{"compound": "amorphous Si:H at 10 at.% H concentration (cell composition H12Si108)", "system": "reaction Si-Si + NH3 → Si-NH2 + H-Si of one molecule with one Si-Si bond, at one 2.49 Å bond picked for a low transition state, with the attacked Si bonded to 4 Si, and the leaving Si to 4 Si at angles of 82°, 111° and 132° to the bond", "method": "rev-vdW-DF2 on r2SCAN+rVV10 geometries", "remark": "barely checked against measurements; a learned potential made the glass; probably about 0.2 eV too low, to judge by coupled cluster on molecules; the highest of 2 saddles", "activation barrier (from the molecule's lowest state beside the bond) [eV]": 0.63}
{"compound": "a (110) superlattice of rutile TiO2 and ZrO2", "system": "2 and 1 cation planes in turn, stress-free, space group P-1, the ideal rutile cell's axes a ≤ b, single domain at 0 K and fixed strain", "method": "LDA", "remark": "the same calculation in r2SCAN+rVV10 missed its lab check; the rutile cell can't hold a distortion that may lower it; undoped rutile TiO2 comes out much too soft", "permittivity between fields of ±1 MV/cm (normal to the layers)": 78.1, "polarization induced by 1 MV/cm (normal to the layers) [μC/cm²]": 6.82, "energy density stored at 1 MV/cm (normal to the layers) [J/cm³]": 3.37}
{"compound": "amorphous In-Zn mixed oxide with a molar In-to-Zn ratio of 1:3", "system": "O atom (bonded to 1 In and 3 Zn; 3.71 Å from the defect) at interstitial H (charge +1; as a hydroxyl; nearest metals Zn at 2.3 Å, In at 2.7 Å, Zn at 2.7 Å, Zn at 2.8 Å and In at 2.8 Å)", "method": "HSE06 on r2SCAN geometries", "remark": "such values missed their lab check; a learned potential made the glass", "quadrupole coupling C_Q of ¹⁷O [MHz]": 2.46}
{"compound": "the gas-phase reaction Se(OtBu)2 + H2O → Se(OH)(OtBu) + tBuOH", "method": "r2SCAN-D4//PBE0-D3(BJ)", "remark": "not checked against measurements", "reaction enthalpy at 298 K [kJ/mol]": 14.5}
{"compound": "amorphous In-Zn oxide (In:Zn = 1:1)", "system": "O atom (neighbours Zn at 2.00 Å (which has 4 O), Zn at 2.06 Å (4 O), In at 2.16 Å (6 O), In at 2.32 Å (5 O)), defect-free, quenched sample 2, 1 eV broadening, energy scale calibrated to ZnO's measured peak", "method": "LAK with a full core hole on r2SCAN geometries", "remark": "not checked against measurements; a learned potential made the glass", "peak cross-section of the O K-edge absorption (1st of 3 peaks) [Mb]": 0.93, "peak cross-section of the O K-edge absorption (2nd of 3 peaks) [Mb]": 1.02, "peak cross-section of the O K-edge absorption (3rd of 3 peaks) [Mb]": 0.57}
{"compound": "baddeleyite-type hafnium(IV) oxide", "system": "pair made of a C atom occupying an O lattice site and a Sr atom occupying a Hf lattice site, charge -1, at a 3-fold site of O, C1 symmetry", "method": "r2SCAN", "bond length C-O (at the defect) [Å]": 1.478, "net spin moment [μB]": 1}
{"compound": "TiN(111) with a complete O monolayer at the would-be N positions and 1/3 ML of H bound to O", "system": "C atom (in C4H12N, which has no bond to the surface; bonded to 3 H and C) of reacted BuNH2 (turned into C4H12N (with H from the slab, with no bond to the surface)), coverage 1.08 per nm²", "method": "r2SCAN+rVV10", "remark": "an idealized termination; other products may be lower", "bond length C-H [Å]": 1.09, "bond length C-C [Å]": 1.52, "height above the adsorbate-free surface's top heavy atom [Å]": 2.9}
{"compound": "perovskite SrTiO3 with 1 Sr replaced by Ba in a supercell of 4 formula units", "system": "(111) film at -2% biaxial strain, space group Pm, pseudocubic axes a ≤ b ≤ c", "method": "PBEsol", "remark": "not checked against measurements; functionals disagree on how polar it is; for one orientation of the dopants; the cell is polar, so this may be a frozen ferroelectric's response; omits the quantum motion that keeps real SrTiO3 non-polar; includes local shifts around the defects", "ionic polarization from formal charges [μC/cm²]": 10.9}
{"compound": "anatase TiO2 co-doped with 1 Mg and 1 W on Ti sites per 8 formula units", "system": "lowest arrangement found, stress-free", "method": "r2SCAN+rVV10", "remark": "this method missed its lab check; these methods wrongly put other TiO2 phases below rutile", "energy relative to the rutile phase [meV per formula unit]": -16.8}
{"compound": "reaction Co(Me-amd)2* → Co(CH3NC(CH3)NCH2)(Me-amd)* + H* on Co/Si-terminated CoSi(100)", "system": "Me-amd: N,N'-dimethylacetamidinate", "method": "harmonic transition-state theory on RPBE//rev-vdW-DF2", "remark": "the barrier may be too low, as DFT didn't follow the whole path", "log10 of the forward rate constant in s⁻¹ (200 °C)": 3.0, "log10 of the forward rate constant in s⁻¹ (300 °C)": 4.7, "log10 of the forward rate constant in s⁻¹ (400 °C)": 5.9, "log10 of the backward rate constant in s⁻¹ (300 °C, per site at unit coverages)": 8.8, "log10 of the reaction probability per collision from the gas (300 °C)": 0.0}
{"compound": "the gas-phase dissociative electron attachment e⁻ + AlH(NH2)2 → AlH(NH2) + NH2⁻", "method": "ωB97M-V//ωB97X-D3(BJ)", "remark": "not checked against measurements", "thermochemical threshold energy at 0 K [eV]": 4.02}
{"compound": "BF(ads) on B-precovered Mo(321) with an B areal density of 23.4 × 10^14 cm⁻²", "system": "1.11 nm² cell", "method": "rev-vdW-DF2", "remark": "this method missed its lab check on clean surfaces; the layer has a lower arrangement that the search missed", "formation energy (against BH3(g), HF(g) and H2(g)) [eV]": -2.53, "change in adsorption energy from the clean surface (positive if weaker) [eV]": 0.27}